DFT results

We ran r²SCAN on a phosphorus dopant on a selenium site in Cd3Se2Te (Imm2) (substitution level 1/10) and found that its energy of substitution is 2.21 eV. We ran optB88-vdW on the (100) surface of CaMg2Zn9 (C2/m) (4.2 Å film) (remark: doubtful: it includes the strain energy of another functional's geometry) and found that its surface energy is 1.35 J m-2.